[PET-MAD, on structures that it relaxed and DFT didn't] Ta2V3Si in P63/mmc, (11-20) surface (remark: on (11−20), next to V): CH₄ dissociation barrier from the adsorbed state, with energies and relaxed structures from a machine-learned interatomic potential = 0.41 eV, CH₄ dissociation TS energy from a machine-learning potential on structures it optimized = -0.03 eV